Within r2SCAN+rVV10, the reaction Si2H6(g) → SiH3* + SiH3* (dissociative adsorption; the two halves go to facing atoms of two dimer rows) at whichever two nearby dimer atoms give the lowest path (bare Ge and bare Ge) on clean Ge(001)-(2×1) under +1.5% biaxial strain (2.64 nm² cell) (remark: this method missed its lab check on barriers; a lower path may exist; other bonds change too; the product isn't quite the equation's) is found to have a reverse barrier of 0.29 eV.

CH₃(a) → CH₂(a) + H(a) on the Ni(111) facet was studied in rev-vdW-DF2 (remark: not checked against measurements), where its reaction energy (each species adsorbed separately) equals 0.02 eV.

Within r2SCAN meta-GGA, interstitial F in TiAlN2 (I41/amd) (most stable site, F takes a site of N and pushes that atom out, F next to 2 Al and 3 Ti and 1 N, host N displaced off the lattice sites, F taken from HF with release of H2) (remark: not checked against measurements) is found to have a solution energy (without zero-point energy) of 4.69 eV and a solution energy (with zero-point energy) of 4.65 eV.

Within r2SCAN+rVV10, a surface Ga atom (bonded to 5 O; 1.9 Å below the surface's top heavy atom; one of 4 alike) of hydroxylated β-Ga₂O₃(010) (5.8 terminal OH/nm², 5.8 bridging OH/nm²) is found to have a shortest bond length Ga-O of 1.86 Å and a longest bond length Ga-O of 2.06 Å.

Within r2SCAN+rVV10, an O atom (in C9H21HfO3; bonded to C and Hf) of the adsorbed product of the step O-H* + Hf(OiPr)4 → O-Hf(OiPr)3* + iPrOH on hydroxylated monoclinic HfO₂(1̄11) surface (2.3 terminal OH/nm², 2.3 bridging OH/nm²) (coverage 0.76 per nm²) (remark: the product may have lower forms) is found to have a bond length O-C of 1.41 Å, a bond length O-Hf of 1.94 Å and a height above the adsorbate-free surface's top heavy atom of 2.7 Å.

The band of the skeletal bend at C bonded to three C (2 modes per cell) at the reacting site after the step O-H* + Hf(MeCp)2Me(OMe) → O-Hf(MeCp)2(OMe)* + CH4 on hydroxylated α-Al₂O₃(0001) surface with 15.3 bridging OH groups per nm² (1.4 nm² cell) was studied in DFT (PBEsol) (remark: such values missed their lab check in r2SCAN+rVV10; the product may have lower forms), where its harmonic wavenumber (intensity-weighted mean) equals 638 cm-1.

Within r2SCAN meta-GGA, S substituting for Ni at the metastable form of the coincidence interface of Si-terminated NiSi2(111) with N-terminated TiN(111) (substituting on the most compressed Ni site, one solute atom per 0.88 nm², matched at 7:12 surface cells, rotated by 10.9°, TiN strained by -2.8% and -2.8%) (remark: not checked against measurements; an idealized interface, with no sites tried inside the TiN; the clean interface may be only metastable; the solute relaxes over 1 Å off that site) is found to have a segregation energy from a substitutional site in bulk NiSi2 (negative if bound) of -2.23 eV.

The reaction [C2H2N3]* + Mo(CO)6 → [C2H2N3]Mo(CO)5* + CO at a full inhibitor layer of 1,2,4-triazole (bound by triazole + OH* → C2H2N3* + H2O; 3.4 per nm²), less one molecule per cell, on amorphous SiO₂ with 4.1 OH/nm² (1.45 nm² cell) was studied in ωB97M-V//r2SCAN+rVV10 (remark: not checked against measurements; one patch of a glass that a learned potential made; the slab has a lower form), where its reaction energy (from the separated reactants to the adsorbed products) equals -0.20 eV and its reaction energy (from the separated reactants to the separated products) equals 0.13 eV.

Within r2SCAN+rVV10, O/Al(100) with 9.4 O atoms nm⁻² adsorbed on the originally clean surface (1.27 nm² cell) (remark: a rebuilt layer, which a real surface needn't reach; from a provisional projection) is found to have a mean ICOHP of the intact back bonds to Al before the modification (surface Al bonded to 3 O of the added atoms) of -2.20 eV and a mean ICOHP of the intact back bonds to Al after the modification (surface Al bonded to 3 O of the added atoms) of -1.19 eV.

An O atom (bonded to 1 Ga and 2 Zn; 3.60 Å from the defect) at an O vacancy holding one H (charge -1; as H on metal; the missing O was bonded to 2 In and 2 Zn; nearest metals In at 1.5 Å, In at 2.1 Å, Zn at 2.5 Å, Zn at 2.6 Å and Ga at 3.9 Å) in InGaZnO₄ (amorphous, low density, 5.24 g/cm³) was studied in r2SCAN meta-GGA (remark: not checked against measurements; a learned potential made the glass; metals trap two of the electrons, and in HSE06 such forms are almost never as stable as charge +1; without the cell's charged background, about 0.2 eV higher per unit of positive charge; with the core hole its sign may differ), where its initial-state O 1s binding-energy shift (relative to its element's mean in the defect-free film) equals -0.09 eV and its initial-state O 1s binding-energy shift (relative to the same atom without the defect) equals -0.28 eV.

Within HSE06 hybrid DFT, cation-codoped polar orthorhombic ZrO₂ containing Sc (6.25% of cation sites) and Ta (6.25% of cation sites) (stress-free, one quasi-random Zr28Sc2Ta2O64 cell) (remark: not checked against measurements) is found to have a mean optical permittivity of 4.70.

Within HSE06 hybrid DFT, a stack of HfO2/SiO2 on Si(001) (interface 4, the lower (001) face of Si against SiO2) (remark: one small model of the interface; this method missed its lab check) is found to have a valence band offset (VBM of Si less that of amorphous SiO2) of 3.77 eV and a conduction band offset (CBM of amorphous SiO2 less that of Si) of 2.57 eV.